Compound & Space group & System & Theory & Remark & Result \\
\hline
CsTiBr3 & P63/mmc & +3% biaxial strain in the (0001) plane, other dimensions held & PBEsol & doubtful: the k-mesh, or the interpolation on it, may be too coarse & maximum site-projected spin moment 1.055 μ_B \\
BaAuAs & P6_3/mmc, no. 194 & - & PET-OMAD-S (machine-learned potential) & - & enthalpy of formation -0.9 eV atom⁻¹ \\